Ti2MoRu (P4/mmm)
functional: WC
density of states within about 0.2 eV of the Fermi energy: 0.814 states/eV per atom
Fermi velocity averaged over the Fermi surface: 4.766 10⁵ m/s

monoclinic Cu$_{3}$AsTe$_{2}$Se$_{2}$ (C2), +1% [001] uniaxial strain
functional: r²SCAN+SOC
density of states within about 0.2 eV of the Fermi energy: 0.281 states/eV per atom

orthorhombic LaYRhNi (Amm2)
functional: OFR2
density of states within about 0.2 eV of the Fermi energy: 0.639 states/eV per atom
Fermi velocity averaged over the Fermi surface: 4.014 10⁵ m/s

Au3SbSeTe3 (R3m)
functional: vdW-DF3-opt1
density of states within about 0.2 eV of the Fermi energy: 0.596 states/eV per atom

cubic La$_{2}$AuCu (Fm-3m)
functional: r2SCAN
density of states within about 0.2 eV of the Fermi energy: 0.807 states/eV per atom
Fermi velocity averaged over the Fermi surface: 4.424 10⁵ m/s

hexagonal Cu$_{6}$ZnGa (P-6m2)
functional: PBEsol+SOC
density of states within about 0.2 eV of the Fermi energy: 0.288 states/eV per atom

Zr2BS (P63/mmc)
functional: PBEsol
density of states within about 0.2 eV of the Fermi energy: 0.453 states/eV per atom

Fe1 Ni2 Ru1 Y4 (No. 139), -0.75% biaxial strain in the (110) plane
functional: r2SCAN
density of states within about 0.2 eV of the Fermi energy: 0.389 states/eV per atom
energy relative to the unstrained structure: 1.349 meV atom⁻¹
average in-plane normal stress (+ tensile, − compressive): -1.552 GPa

La2AsN (P4/mmm)
functional: PBEsol
density of states within about 0.2 eV of the Fermi energy: 0.171 states/eV per atom
Fermi velocity averaged over the Fermi surface: 2.627 10⁵ m/s

orthorhombic GeSi$_{5}$C$_{2}$ (Amm2)
functional: vdW-DF3-opt2
density of states within about 0.2 eV of the Fermi energy: 0.105 states/eV per atom

tetragonal Co$_{2}$CrS$_{4}$ (P-42m)
functional: r²SCAN+rVV10
remark: doubtful
density of states within about 0.2 eV of the Fermi energy: 0.557 states/eV per atom
electron spin polarization in an energy window around E$_{F}$: -21.73 %
max. atomic spin moment m$_{s}$: 1.815 μ_B

rhombohedral TaSi$_{3}$Ge$_{4}$ (R3m)
functional: rSCAN
density of states within about 0.2 eV of the Fermi energy: 0.495 states/eV per atom

hexagonal InZrAg (P6$_{3}$/mmc)
functional: r2SCAN
density of states within about 0.2 eV of the Fermi energy: 0.744 states/eV per atom
intraband plasma frequency ω$_{p}$ (isotropic average): 4.453 eV
ab-plane unscreened plasma frequency: 2.740 eV
c-axis unscreened plasma energy: 6.669 eV
direction-averaged ρλ: 11.89 10⁻¹⁶ Ω m²
(ρλ)_ab: 31.08 10⁻¹⁶ Ω m²

tetragonal CaCdYZn (P4mm)
functional: HSE06
density of states within about 0.2 eV of the Fermi energy: 0.528 states/eV per atom
Fermi velocity averaged over the Fermi surface: 5.659 10⁵ m/s

trigonal BaLaZn$_{2}$Ga$_{2}$ (P-3m1)
functional: r2SCAN
density of states within about 0.2 eV of the Fermi energy: 0.365 states/eV per atom
intraband plasma frequency ω$_{p}$ (isotropic average): 2.939 eV
ab-plane unscreened plasma frequency: 3.365 eV
c-axis unscreened plasma energy: 1.806 eV
direction-averaged ρλ: 29.92 10⁻¹⁶ Ω m²
(ρλ)_ab: 23.10 10⁻¹⁶ Ω m²

tetragonal Sc$_{3}$Ir$_{2}$Cu (P4/mmm)
functional: vdW-DF3-opt1
remark: doubtful
density of states within about 0.2 eV of the Fermi energy: 0.481 states/eV per atom

cubic AgTeF$_{6}$ (Fm-3m)
functional: rSCAN
density of states within about 0.2 eV of the Fermi energy: 0.173 states/eV per atom

orthorhombic MgPtPdSi (Pmmm), keeping the MgPtPdGe lattice
functional: mBEEF
density of states within about 0.2 eV of the Fermi energy: 0.433 states/eV per atom
Fermi velocity averaged over the Fermi surface: 6.591 10⁵ m/s

monoclinic Nb$_{5}$Pt (C2/m)
functional: HSE06
density of states within about 0.2 eV of the Fermi energy: 0.572 states/eV per atom
G$_{VRH}$: 66.44 GPa
Young's modulus (Voigt–Reuss–Hill average): 180.1 GPa
ν$_{VRH}$: 0.355
longitudinal wave velocity of the polycrystalline aggregate: 5.295 km/s
aggregate shear-wave velocity V$_{S}$: 2.510 km/s

tetragonal Ge$_{2}$Sn (I4$_{1}$/amd)
functional: LAK
density of states within about 0.2 eV of the Fermi energy: 0.016 states/eV per atom

Ca2PdInN (P4/mmm)
functional: HSE06
density of states within about 0.2 eV of the Fermi energy: 0.379 states/eV per atom
G$_{VRH}$: 40.33 GPa
Young's modulus (Voigt–Reuss–Hill average): 101.6 GPa
elastic constant C$_{11}$: 138.9 GPa
elastic constant C$_{12}$: 18.01 GPa
elastic constant C$_{13}$: 48.35 GPa

trigonal ScPd$_{2}$ZnGa$_{2}$ (P-3m1), keeping the ScPd$_{2}$AgGa$_{2}$ lattice
functional: r2SCAN
density of states within about 0.2 eV of the Fermi energy: 0.487 states/eV per atom

monoclinic HgP$_{2}$ (C2/m)
functional: r2SCAN
density of states within about 0.2 eV of the Fermi energy: 0.350 states/eV per atom
Fermi velocity averaged over the Fermi surface: 7.926 10⁵ m/s

tetragonal BaGa$_{4}$Ge$_{3}$ (P4/mmm)
functional: r²SCAN+SOC
density of states within about 0.2 eV of the Fermi energy: 0.299 states/eV per atom

tetragonal Mg$_{4}$LaSi$_{3}$ (P4/mmm)
functional: LDA
density of states within about 0.2 eV of the Fermi energy: 0.296 states/eV per atom

tetragonal Ti$_{3}$Ru$_{2}$Ga (P4/mmm), keeping the Ti$_{3}$Fe$_{2}$Ga lattice
functional: LDA
density of states within about 0.2 eV of the Fermi energy: 0.406 states/eV per atom

hexagonal Sc$_{4}$N$_{2}$SbTe (P-6m2)
functional: HSE06
density of states within about 0.2 eV of the Fermi energy: 0.524 states/eV per atom

rhombohedral InGa$_{2}$B$_{2}$Bi$_{5}$ (R3m), keeping the InGa$_{2}$B$_{2}$Sb$_{5}$ lattice
functional: r²SCAN+SOC
density of states within about 0.2 eV of the Fermi energy: 0.141 states/eV per atom

HfTaCu (P4/mmm)
functional: LDA
density of states within about 0.2 eV of the Fermi energy: 0.996 states/eV per atom

trigonal GeSiC (P3m1)
functional: r²SCAN-L
density of states within about 0.2 eV of the Fermi energy: 0.183 states/eV per atom

orthorhombic Cu$_{2}$Ag (Cmcm), keeping the Cu$_{2}$In lattice
functional: PBEsol
density of states within about 0.2 eV of the Fermi energy: 0.328 states/eV per atom
intraband plasma frequency ω$_{p}$ (isotropic average): 7.611 eV
direction-averaged ρλ: 8.752 10⁻¹⁶ Ω m²

monoclinic AgBrCl (P2$_{1}$/m), -1% [010] uniaxial strain
functional: rev-vdW-DF2
density of states within about 0.2 eV of the Fermi energy: 0.711 states/eV per atom